First-principles data

Formula  Symmetry  Case  Method  Remark  Result
wurtzite ZnO  P63mc  N on O's site next to N on O's site, charge +1, spin 1/2, about C1 symmetry, nucleus: Zn with 3 O at 1.92 to 1.93 Å and 1 N at 2.16 Å, 2.16 Å from the atom with the most spin  DFT-HSE06  this charge is never the stable one  eQV_zz/h (⁶⁷Zn) 43.2 MHz; quadrupole asymmetry parameter 0.19; atomic spin population (Voronoi partitioning) 0.017 electrons; integrated s spin density inside the atomic PAW sphere 0.003 electrons; p-orbital spin population in the atom's PAW sphere 0.005 electrons; d-orbital spin population in the atom's PAW sphere 0.006 electrons
interstitial C at the coincidence interface of tetragonal MoSi2(110) with bcc Ta(110)  -  1.06 nm² of interface per solute atom, supercell with 3:7 surface cells, rotation angle 24.7°, in-plane strains in Ta of 1.4% and -3.1%  RPBE  the same calculation in r2SCAN missed its lab check; an idealized interface, with no sites tried inside the Ta; the conductor would break within itself first  solute-induced change in the work of separation per solute atom in the Rice-Wang model, solute on the MoSi2 side after fracture (negative = embrittling) 0.68 eV
low quartz (silica)  -  complex of an interstitial F atom and Ge at the Si position, charge -1, atom: Ge with 4 O at 1.78 to 1.83 Å and 1 F at 1.84 Å, part of the defect  PBEsol ΔSCF on r2SCAN geometries  such values missed their lab check  Ge 2p BE shift referenced to the germanium-on-silicon defect with charge 0 -1.62 eV
clean, distorted cubic TaN(100) surface  -  surface Ta atom (bonded to 5 N, and to O of the adsorbate; 0.6 Å below the adsorbate-free surface's top heavy atom) beside intact adsorbed MeOH, at a coverage of 0.65/nm²  PBEsol ΔSCF on r2SCAN+rVV10 geometries  its lab check passed, but had no case like this; the thin slab distorts; the surface is metastable, as it has a lower form; the slab is probably too thin, so it may be 0.4 eV off; its calibration, in a metal, may not carry over  Ta 4f7/2 core-level binding energy relative to E_F (calibrated against one experimental peak) 23.77 eV
Sr-doped m-HfO2 (P21/c), 9.38 cat% Sr, with 4.69% compensating O vacancies  -  no applied stress, one SQS realization with cell contents Hf29Sr3O61  DFT-HSE06  not checked against measurements  calculated bandgap (counting any defect levels) 5.29 eV
a-InGaO (In:Ga = 1:2)  -  Ga atom (bonded to 4 O; to 6 O without the defect; 2.32 Å from the defect) at an O vacancy (charge 0; the missing O was bonded to 4 Ga; nearest metals Ga at 1.8 Å, Ga at 2.1 Å, Ga at 2.3 Å, Ga at 2.3 Å and Ga at 3.2 Å)  DFT-r2SCAN  not checked against measurements; a learned potential made the glass; with the core hole its sign may differ  initial-state Ga 1s core-level binding energy shift relative to the Ga average in the defect-free film 0.32 eV; initial-state ΔBE(Ga 1s) vs. the same atom without the defect 0.44 eV
a-GaZnO (Ga:Zn = 1:5)  -  O atom (bonded to 1 Ga and 3 Zn; 2.67 Å from the defect) at an O vacancy holding one H (charge +1; as H on metal; the missing O was bonded to 1 Ga and 2 Zn; nearest metals Ga at 1.9 Å, Zn at 2.0 Å, Zn at 2.6 Å, Zn at 2.8 Å and Zn at 2.9 Å)  DFT-r2SCAN  not checked against measurements; a learned potential made the glass; includes a lasting rearrangement of the glass; without the cell's charged background, about 0.2 eV higher per unit of positive charge; with the core hole its sign may differ  initial-state O 1s core-level binding energy shift relative to the O average in the defect-free film 0.77 eV; initial-state ΔBE(O 1s) vs. the same atom without the defect 0.20 eV
RuAl(110) with a terrace Br coverage of 4.0 nm⁻²  -  etch step *AlBr + *Br → AlBr2(g) (the Al is an adatom, and takes Br from the terrace), periodic surface cell, 1.00 nm² in area  RPBE//r2SCAN+rVV10  not checked against measurements; its electronic state is in doubt; other bonds change too; r2SCAN+rVV10's magnetism here may be an artefact; the saddle may be that of another motion  E_a 0.93 eV; reverse activation energy from the adsorbed products 0.97 eV